DFT results

r2SCAN ΔSCF on r2SCAN+rVV10 geometries gives a surface O atom (bonded to H and Hf, and to Ru of the adsorbate; accepting an H bond from O; level with the adsorbate-free surface's top heavy atom) beside intact adsorbed RuO4 on hydroxylated m-HfO2(-111) with 2.3 terminal OH, 2.3 bridging OH and 2.3 H2O per nm² (coverage 0.76 per nm²) (remark: its lab check passed, but had no case like this; a bond of the surface opens) an O 1s core-level binding energy (CLBE, from the surface's pre-adsorption vacuum level, aligned to one measured peak) of 536.45 eV, an O 1s chemical shift referenced to the substrate's own O 1s line of 1.71 eV, an O 1s core-level shift excluding final-state screening, relative to the same line of the substrate of 0.90 eV and a final-state relaxation term in BE(O 1s) − BE(substrate O 1s) of 0.81 eV.
PBEsol ΔSCF on r2SCAN+rVV10 geometries predicts that a surface O atom (bonded to 3 Zr, and to Zr of the adsorbate; 0.8 Å below the adsorbate-free surface's top heavy atom) beside intact adsorbed ZrCp(NMe2)3 on hydroxylated monoclinic ZrO2(-111), with 4.5 bridging OH per nm² (coverage 0.75 per nm²) (remark: its lab check passed, but had no case like this; partly dissociated, with a bond stretched by over 18%; a bond of the surface opens) has an O 1s core-level binding energy (CLBE, from the surface's pre-adsorption vacuum level, aligned to one measured peak) of 534.54 eV and an O 1s chemical shift referenced to the substrate's own O 1s line of -0.28 eV.
PBEsol ΔSCF on r2SCAN+rVV10 geometries gives an O atom (in C7H17HfN2O2; bonded to C and Hf; one of 2 alike) of the adsorbed product of the step O-Hf(NEtMe)3* + HCOOH → O-Hf(NEtMe)2(O2CH)* + HNEtMe (earlier: Hf(NEtMe)4 binds at O-H and loses NEtMe as HNEtMe) on α-cristobalite SiO2(101) surface with 4.9 single silanol groups per nm² (coverage 0.61 per nm²) (remark: its lab check passed, but had no case like this; the product may have lower forms; less sure, as electrons probably drifted into a level that the hole pulls down) an O 1s core-level binding energy (CLBE, from the surface's pre-adsorption vacuum level, aligned to one measured peak) of 538.47 eV and an O 1s chemical shift referenced to the substrate's own O 1s line of 0.53 eV.